First-principles data

Within r2SCAN, a neutral Zr vacancy (VZr) in tetragonal HfZrSi₂O₈ (I4̄) (periodic cell with 60 atoms) is found to have a computed widest gap near the Fermi level of 3.814 eV and a computed gap between filled and empty levels of 0.577 eV.
Nb at the Mo position (NbMo) (site 1 of 2) in tetragonal CaPbMo₂O₈ (I4̄) (1 out of 4) was studied in AM05, where its computed widest gap near the Fermi level equals 2.011 eV and its computed gap between filled and empty levels equals 0.000 eV.
Within HSE06@PBE, Se substituting for S in Hg3S2Te (C2) (1 in 8) is found to have a computed widest gap near the Fermi level of 1.075 eV and a computed gap between filled and empty levels of 1.075 eV.
Within HSE06, 4H-ZnS is found to have a computed widest gap near the Fermi level of 3.519 eV and a computed gap between filled and empty levels of 3.519 eV. Experiment gives ZnS (P63mc) a band gap of 3.85 eV (4H).
A neutral In vacancy (VIn) in trigonal InGa₃S₄ (P3m1) (periodic cell with 32 atoms) was studied in r2SCAN+D3(BJ) (remark: doubtful: the moment doesn't fit the electron count, so bands are partly filled on this k-mesh), where its computed widest gap near the Fermi level equals 0.364 eV and its computed gap between filled and empty levels equals 0.000 eV.
P substituting for Si in zinc-blende SiGe (F-43m) (1 in 16) was studied in PBEsol, where its computed widest gap near the Fermi level equals 0.375 eV and its computed gap between filled and empty levels equals 0.000 eV. In experiments on Si0.5Ge0.5 (alloy, amorphous), the optical gap is 1.43 eV (film, hydrogenated a-Si,Ge:H, about 50 at.% Ge, magnetron sputtered, Tauc plot).
Within r2SCAN, Te at the Br position (TeBr) (site 3 of 3) in monoclinic NbBr₄ (C2/m) (12.5% Te doping) is found to have a computed widest gap near the Fermi level of 0.420 eV and a computed gap between filled and empty levels of 0.420 eV.
CaCdBi4O12 (Pm) was studied in HSEsol, where its computed widest gap near the Fermi level equals 1.001 eV and its computed gap between filled and empty levels equals 1.001 eV.
Within MS2, monoclinic Cd₂Zn₃S₄Se (Cm) is found to have a computed widest gap near the Fermi level of 1.502 eV and a computed gap between filled and empty levels of 1.502 eV.
A neutral Sb vacancy (site 3 of 3) in GeBiSb3Te7 (P3m1) (36-atom cell) was studied in r2SCAN+rVV10, where its computed widest gap near the Fermi level equals 0.533 eV and its computed gap between filled and empty levels equals 0.000 eV.
tetragonal SnSiGe₂ (P4̄m2) was studied in HSEsol, where its computed widest gap near the Fermi level equals 0.536 eV and its computed gap between filled and empty levels equals 0.536 eV.
cubic Li₃OCl (Pm3̄m) was studied in r2SCAN, where its computed widest gap near the Fermi level equals 5.550 eV and its computed gap between filled and empty levels equals 5.550 eV.